DFT results

alpha-alumina, substitutional Ge impurity at the Al site, q = -2, S = 1/2, approximately C3 symmetry | r2SCAN on HSE06 geometries (remark: this charge is never the stable one) | net spin on all the Al atoms: 0.08 electrons | net spin on all the Ge atoms: 0.55 electrons | net spin on all the O atoms: 0.37 electrons